## interstitial B atom beneath the NiAl(100) surface with Al termination, 1.5 B atoms/nm², most stable site 2.15 to 4.3 Å deep
rev-vdW-DF2 results
remark: run without spin, though it may be magnetic
height of B above the clean surface's top atoms: -3.51 Å
distance from B to the nearest Ni: 1.91 Å
distance from B to the nearest Al: 2.09 Å
Bader charge of B: -1.11 e

## CuInP2S6-type monolayer of CuBiP2Se6, relaxed from a polar start, dipole pointing up
GGA-PBEsol results
remark: the same calculation in r2SCAN+rVV10 missed its lab check; another form is lower than the polar one
height of the mobile cation above the layer's middle: 1.246 Å

## indium zinc oxide (amorphous, 1 In per 5 Zn), O atom (bonded to 2 In and 2 Zn; to 2 In and 1 Zn without the defect; 2.39 Å from the defect) at interstitial H (charge -1; as H on metal; nearest metals Zn at 1.7 Å, In at 1.9 Å, In at 2.8 Å, Zn at 2.8 Å and Zn at 2.9 Å)
HSE06 on r2SCAN geometries results
remark: such values missed their lab check; a learned potential made the glass; usually not the lowest form at this charge
quadrupole coupling C_Q of ¹⁷O: -4.81 MHz

## H elimination from Mo((CH3)3CN)2Cl2* to Mo(CH3C(CH2)(CH3)N)((CH3)3CN)Cl2* + H* on the Si-covered (11.4 per nm²) (110) face of molybdenum, 1.75 nm² cell
r2SCAN+rVV10//rev-vdW-DF2 results
remark: the same calculation in rev-vdW-DF2 missed its lab check on clean surfaces' barriers; the surface itself rearranges; an adsorbed state may be short-lived
activation barrier from the adsorbed reactant: 1.76 eV

## rutile SnO2 [P42/mnm, No. 136], substitutional chromium on the tin site, charge +2, spin 1, about C2v symmetry, nucleus: Sn with 6 O at 2.05 to 2.13 Å, 3.16 Å from the atom with the most spin, mean of 2 alike
HSE06 results
remark: the isotropic part lacks core polarization
isotropic ¹¹⁹Sn hyperfine coupling a: -200 MHz
axial ¹¹⁹Sn hyperfine coupling b (A∥ = a + 2b): -6.11 MHz

## clean AlN(10-10) slab, reacted MoF6 (split into F4Mo (on Al and N) and 2 × F (on Al)), coverage 1.08 per nm²
r2SCAN on r2SCAN+rVV10 geometries results
remark: other products may be lower
shift of the vacuum level by the adsorbate (relative to the adsorbate-free surface): 1.68 eV

## C-doped Pca2₁ Hf0.5Zr0.5O2 with C substituting on 3.12% of the anion sublattice and compensating O vacancies on 3.12% of O sites, stress-free, one quasi-random Hf16Zr16C2O60 cell, uniform polarization reversal with the polar and spacer layers swapping roles
HSE06 on r2SCAN+rVV10 geometries results
remark: not checked against measurements
switching barrier: 49.3 meV per formula unit

## AlH(CH3) on Al/Co-terminated CoAl(110) in the presence of preadsorbed chlorine (6.6 × 10¹⁴ atoms/cm²), 0.91 nm² cell
rev-vdW-DF2 results
remark: a bond is so stretched that an adsorbate may be little more than its pieces; an adsorbed state may be short-lived
shortest bond from adsorbate Al to surface Co: 2.43 Å
shortest bond from adsorbate Al to surface Al: 2.97 Å
shortest bond from adsorbate H to surface Co: 1.53 Å
Al-C bond length within the adsorbate: 1.96 Å
C-H bond length within the adsorbate: 1.10 Å

## bare InAs(111)B-(2×2), reaction Al(CH3)3(g) → Al(CH3)2* + CH3* (dissociative adsorption) at two atoms of one trimer (bare As and bare As), 1.92 nm² cell
transition-state theory on HSE06-D3(BJ)//r2SCAN+rVV10 results
remark: r2SCAN+rVV10 missed its lab check on barriers
log10 of the rate of crossing the barrier in s⁻¹ (from the gas at 1 Torr, per free site, 400 °C): -4.4
log10 of the rate of crossing the barrier in s⁻¹ (from the gas at 1 Torr, per free site, 550 °C): -3.5
log10 of the rate of crossing the barrier in s⁻¹ (from the gas at 1 Torr, per free site, 700 °C): -2.9
log10 of the rate constant of crossing the barrier in s⁻¹ (from the adsorbed state, 400 °C): 1.7
log10 of the rate constant of crossing the barrier in s⁻¹ (from the adsorbed state, 550 °C): 3.6
log10 of the rate constant of crossing the barrier in s⁻¹ (from the adsorbed state, 700 °C): 5.0

## β-PbF2(111) surface, reaction Pb* + 2 F* + 2 H(Me2amd)(g) → Pb vacancy + Pb(Me2amd)2(g) + 2 HF(g) (Me2amd = N,N'-dimethylacetamidinate) at a top Pb atom (originally bonded to 7 F), 1.35 nm² cell
rev-vdW-DF2//r2SCAN+rVV10 results
remark: r2SCAN+rVV10 missed its lab check on which materials etch; may include a rearrangement of the surface; the vacancy's form may be peculiar to r2SCAN+rVV10
overall reaction energy per atom removed: 3.83 eV

## adsorbate-free Cu (111) facet, Si atom (bonded to 3 H and N, and to 2 Cu of the surface) of intact adsorbed SiH3(NEt2), coverage 1.14 per nm²
RPBE ΔSCF on r2SCAN+rVV10 geometries results
remark: its lab check passed, but had no case like this
core-level Si 2p3/2 binding energy (from the Fermi level, calibrated to one measured line): 100.59 eV

## OsAl [Pm-3m, No. 221], substitutional zirconium on the osmium site, rich limits set by the pure elements or spontaneous vacancies, ignoring other compounds
optB86b-vdW on r2SCAN geometries results
remark: not checked against measurements
solution energy (Os-rich, Zr from bulk Zr): 0.15 eV
solution energy (Al-rich, Zr from bulk Zr): -0.59 eV